Simulation summary

Task: estimate the rev-vdW-DF2 result for BiSe$_2$ in C2/m, No. 12.
Answer: energy of formation -0.29 eV/atom

Q: What does r²SCAN give for Sr$_2$Rh$_3$Cu(0001) in R$\bar{3}$m, No. 166?
A: The work function is 2.29 eV.